Compound & Symmetry & System & Functional & Remark & Formation enthalpy [eV] \\
\hline
TiRh5As & P4/mmm & neutral Rh-on-Ti antisite, 28-atom cell, from the pure elements & HSE06 & doubtful: it includes the strain energy of another functional's geometry & 3.97 \\
Cd$_5$Zn$_3$S$_7$Se & P3m1 & neutral Cd-site vacancy (V$_{Cd}$) (site 3 of 5), pure-element reservoirs, 48-atom supercell & PBEsol & - & 3.70 \\
Ta$_3$Nb$_3$W$_2$C$_4$ (tantalum niobium tungsten carbide) & P3m1 & neutral C-site vacancy (V$_{C}$) (next to 6 Ta), pure-element reservoirs, 48-atom supercell & r2SCAN & - & 3.20 \\
Zr$_2$PtNi$_3$Si$_4$ (zirconium platinum nickel silicide) & P$\bar{4}$m2 & neutral Zr-site vacancy (V$_{Zr}$), pure-element reservoirs, 40-atom supercell & r2SCAN & - & 3.87 \\
Hf4ZrC2N3 & I4mm & neutral C-on-N antisite (site 3 of 3), 50-atom cell, from the pure elements & r²SCAN+SOC & doubtful: it includes the strain energy of another functional's geometry & 1.17 \\
Nb-Pt-In compound NbPt$_6$In & P4/mmm & neutral C interstitial (C$_{i}$), pure-element reservoirs, 32-atom supercell & HSE06 & doubtful: it includes the strain energy of another functional's geometry & 4.26 \\
CaMoO4 & I41/amd & neutral Ca vacancy, 48-atom cell, from the pure elements & r²SCAN+rVV10 & - & 12.75 \\
RuRhAl12 & Amm2 & neutral Rh-on-Ru antisite, 56-atom cell, from the pure elements & HSE06 & doubtful: it includes the strain energy of another functional's geometry & 0.00 \\